DFT results

A Zn-for-Co substitution in GaCoFeRu in F-43m, cubic (x_Zn = 12.5%) was studied in r2SCAN, where its length of lattice vector a equals 5.862 Å, its average distance from the dopant site to its 8 nearest neighbors equals 2.608 Å and its per-atom volume change ΔV/V0 equals 0.815 %.

Sn4AsTe2S in P2/m, monoclinic was studied in r2SCAN, where its length of lattice vector a equals 7.394 Å, its unit-cell edge length b equals 4.269 Å and its unit cell dimension c equals 7.458 Å.

A W-for-Ga substitution in SC16 GaAs (1/16 substitution) was studied in r2SCAN, where its length of lattice vector a equals 6.962 Å, its average distance from the dopant site to its 4 nearest neighbors equals 2.508 Å and its per-atom volume change ΔV/V0 equals -0.119 %.

InCuAgMg in F-43m, cubic was studied in r2SCAN, where its length of lattice vector a equals 6.508 Å.

Pd substituting for Cu in Nb5Cu4Si4 in I4/m (1 in 12) was studied in r2SCAN, where its length of lattice vector a equals 10.20 Å, its unit cell dimension c equals 3.599 Å, its average distance from the dopant site to its 12 nearest neighbors equals 2.692 Å and its per-atom volume change ΔV/V0 equals 0.724 %.

A Sb-for-Cd substitution in CdAg2SiSe4 in I-42m, tetragonal (1/4 substitution) was studied in r2SCAN, where its length of lattice vector a equals 5.997 Å, its unit cell dimension c equals 11.64 Å, its average distance from the dopant site to its 4 nearest neighbors equals 2.807 Å and its per-atom volume change ΔV/V0 equals 1.736 %.

A Nb-for-Si substitution in α-Pt2Si (1/8 substitution) was studied in PBEsol, where its length of lattice vector a equals 3.929 Å, its unit cell dimension c equals 6.114 Å, its average distance from the dopant site to its 8 nearest neighbors equals 2.590 Å and its per-atom volume change ΔV/V0 equals 2.874 %.

SnCdO3 in R-3c, rhombohedral was studied in HSE06, where its length of lattice vector a equals 5.550 Å, its unit cell dimension c equals 13.88 Å, its calculated density equals 7.512 g/cm3, its average nearest-neighbor distance equals 2.087 Å and its mean bond length at the Cd site for 3-fold coordination equals 2.184 Å. Measurements on SnCdO3 (perovskite type, Pnma) find a density of 7.615 g/cm³ (X-ray cell volume).